Calculated properties

Within DD-r²SCAN, a rhenium atom occupying a zirconium lattice site (Re(Zr)) in monoclinic ZrO2 (net spin 1 μB at charge +2 and 2 μB at charge +1) (remark: the host also self-traps holes; from an extrapolated curve; such barriers missed their lab check, and real ones can be far lower) is found to have a classical capture barrier from the configuration-coordinate curves (hole capture at charge +1) of 0.48 eV.
Within HSE06, a phosphorus atom occupying an oxygen lattice site (P(O)) in Ga1 In1 O4 Zn1 (P2/m, no. 10) (with its cations ordered, on the O site with 3 In + 1 Zn neighbours at a mean 2.12 Å, net spin 1 μB at charge +4 and 0 μB at charge +3) (remark: it has rearranged away from the named sites; one charge is never the lowest (negative U); an unsure charge correction; one vibration describes it poorly; from an extrapolated curve; such barriers missed their lab check, and real ones can be far lower) is found to have a classical capture barrier from the configuration-coordinate curves (electron capture at charge +4) of 0.01 eV, a Marcus capture barrier (electron capture at charge +4) of 0.00 eV and a Marcus capture barrier (hole capture at charge +3) of 0.12 eV.
Within r²SCAN, a sulfur atom occupying an oxygen lattice site (S(O)) in α-Al2O3 (net spin 0 μB at charge +2 and 1 μB at charge +1) (remark: one charge is never the lowest (negative U); a lower electronic state was found; one vibration describes it poorly; such barriers missed their lab check, and real ones can be far lower) is found to have a classical capture barrier from the configuration-coordinate curves (electron capture at charge +2) of 1.62 eV and a classical capture barrier from the configuration-coordinate curves (hole capture at charge +1) of 0.26 eV.
A ruthenium interstitial (Ru(i)) in baddeleyite-type HfO2 (net spin 1 μB at charge +3 and 2 μB at charge +2) was studied in HISS (remark: a lower electronic state was found; the spin is unsure; from an extrapolated curve; such barriers missed their lab check, and real ones can be far lower), where its classical capture barrier from the configuration-coordinate curves (electron capture at charge +3) equals 0.51 eV.
The vacancy-fluorine pair (V(Si)–F(i)) in c-Si (net spin 1 μB at charge 0 and 2 μB at charge -1) was studied in HSE06 (remark: the spin is unsure; the carrier changes its orbital on the way; from an extrapolated curve; such barriers missed their lab check, and real ones can be far lower), where its classical capture barrier from the configuration-coordinate curves (hole capture at charge -1) equals 1.20 eV.
Within HSE06, antisite nitrogen on the gallium sublattice (N(Ga)) in wurtzite GaN (P63mc, no. 186) (net spin 1 μB at charge -1 and 2 μB at charge -2) (remark: the spin is unsure; such barriers missed their lab check, and real ones can be far lower) is found to have a classical capture barrier from the configuration-coordinate curves (electron capture at charge -1) of 0.04 eV, a Marcus capture barrier (electron capture at charge -1) of 0.03 eV and a Marcus capture barrier (hole capture at charge -2) of 0.92 eV.
Within HSE06, interstitial B in 4H-SiC (P63mc) (net spin 1 μB at charge +2 and 0 μB at charge +1) (remark: such barriers missed their lab check, and real ones can be far lower) is found to have a classical capture barrier from the configuration-coordinate curves (hole capture at charge +1) of 0.34 eV and a Marcus capture barrier (hole capture at charge +1) of 0.43 eV.
Within HISS, Te on O's site in beta-Ga2O3 (C2/m) (on the O site with 3 Ga neighbours at a mean 1.91 Å, net spin 0 μB at charge +4 and 1 μB at charge +3) (remark: the same atoms are lower as another defect; a lower electronic state was found; one charge is never the lowest (negative U); one vibration describes it poorly; an unsure charge correction; from an extrapolated curve; such barriers missed their lab check, and real ones can be far lower) is found to have a classical capture barrier from the configuration-coordinate curves (electron capture at charge +4) of 0.06 eV and a Marcus capture barrier (electron capture at charge +4) of 0.03 eV.
A tin atom occupying a silicon lattice site (Sn(Si)) in β-Si3N4 (P63/m, no. 176) (net spin 1 μB at charge -1 and 0 μB at charge -2) was studied in r²SCAN (remark: one charge is never the lowest (negative U); it has rearranged away from the named sites; one vibration describes it poorly; such barriers missed their lab check, and real ones can be far lower), where its classical capture barrier from the configuration-coordinate curves (electron capture at charge -1) equals 0.09 eV and its classical capture barrier from the configuration-coordinate curves (hole capture at charge -2) equals 1.92 eV.
An oxygen substitutional (O(Ge)) in alpha-Ge (net spin 1 μB at charge -1 and 0 μB at charge -2) was studied in HSE06 (remark: it has rearranged away from the named sites; such barriers missed their lab check, and real ones can be far lower), where its classical capture barrier from the configuration-coordinate curves (electron capture at charge -1) equals 0.01 eV, its Marcus capture barrier (electron capture at charge -1) equals 0.01 eV and its Marcus capture barrier (hole capture at charge -2) equals 0.41 eV.
A phosphorus atom occupying an oxygen lattice site (P(O)) in quartz (SiO2) (P3221, no. 154) (net spin 1 μB at charge 0 and 0 μB at charge -1) was studied in HSE06 (remark: such barriers missed their lab check, and real ones can be far lower), where its classical capture barrier from the configuration-coordinate curves (electron capture at charge 0) equals 0.97 eV and its Marcus capture barrier (electron capture at charge 0) equals 0.90 eV.